[DFT-PBEsol] (2×1)-reconstructed Si(100) surface with each dimer capped by one OH and one H and all OH on the same side of the row, band of the antisymmetric C-H stretch of CH2 bonded to C and N (mixed with the antisymmetric C-H stretch of CH3 bonded to N; the higher in wavenumber of 2 such; one mode per cell) at the reacting site after the step O-H* + Hf(NEtMe)4 → O-Hf(NEtMe)3* + HNEtMe, in-plane cell area of 1.2 nm² (remark: not checked against measurements; the product may have lower forms; rough, from few k-points): infrared intensity (per cell, summed over both in-plane directions) = 25 km/mol
[r²SCAN+rVV10] α-cristobalite SiO2(101) slab bearing 4.9 single silanols (≡Si-OH) per square nanometer of surface, band of the torsion of OH bonded to Si (mixed with the rock of CH3 bonded to N; the highest in wavenumber of 3 such; one mode per cell) at the reacting site after the step O-H* + SiMe2(NMe2)2 → O-SiMe(NMe2)2* + CH4, in-plane cell area of 1.6 nm² (remark: not checked against measurements; the product may have lower forms): infrared intensity (per cell, field normal to the surface) = 0.1 km/mol
[rev-vdW-DF2] β-Si3N4(0001) functionalized with NH2 at 6.0/nm² and NH at 6.0/nm², band of the N-H stretch of NH bonded to two Si (one mode per cell) at the reacting site after the step N-H* + MoCl5 → N-MoCl4* + HCl, in-plane cell area of 1.5 nm² (remark: not checked against measurements; the product may have lower forms): infrared intensity (per cell, field normal to the surface) = 22 km/mol
[r²SCAN+rVV10] Ge(100)-(2×1), with one OH and one H on each dimer, and every OH on the same side of the row, band of the Mo-Cl stretch of Cl bonded to Mo (mixed with the skeletal bend at Mo bonded to Cl and three O; one mode per cell) at the reacting site after the step O-H* + MoO2Cl2 → O-MoO2Cl* + HCl, 1.3 nm² cell (remark: not checked against measurements; this method's intensities are noisy on Si and Ge, and weak ones by twofold or more; the product may have lower forms): infrared intensity (per cell, field normal to the surface) = 26 km/mol